Calculated properties

We ran DFT (r2SCAN) on ScRh2B2 (scandium rhodium boride) (I4/mmm) and found that its computed band gap is 0.00 eV.
When Ba8In2Sn intermetallic (C2/m) is calculated with DFT (r2SCAN), the site moments (In) is -0.07 μB and the site moments (Sn) is -0.10 μB.